Simulation summary

1. Ba2Au7Ga (P-4m2): DFT (r2SCAN) cell volume per atom 24.3 A^3/atom
2. tetragonal Sc2RhPt (P4/mmm, No. 123): DFT (r2SCAN) cell volume per atom 17.1 A^3/atom
3. monoclinic TlB3O6 (C2, No. 5): DFT (r2SCAN) cell volume per atom 12.5 A^3/atom
4. orthorhombic Pd4PtSn (Cmmm, No. 65): DFT (r2SCAN) cell volume per atom 15.7 A^3/atom